| compound | space group | theory | remark | ΔH_mix relative to AgBiF4 (P4/mmm) and AgSbF4 (P4/mmm) [meV per atom] |
|---|---|---|---|---|
| tetragonal Ag2BiSbF8 | I4/mmm, no. 139 | SCAN | doubtful: it includes the strain energy of another functional's geometry | 0.387 |